Simulation summary

crystal	symmetry	case	method	phonon thermal conductivity [W/m·K]	lattice thermal conductivity κ$_{pure}$ of isotopically pure material [W/m·K]	phonon thermal conductivity κ$_{ph}$ in grains of size 100 nm [W/m·K]	lattice contribution to the thermal diffusivity [mm²/s]	heat capacity at constant volume (C$_{v}$) [MJ/(m³ K)]	heat-capacity-weighted anharmonic phonon linewidth as a percentage of frequency
ordered BeGeAs$_{0.5}$P$_{1.5}$	C2, #5	for T = 300 K	r2SCAN meta-GGA	52	58	13	28	1.85	0.26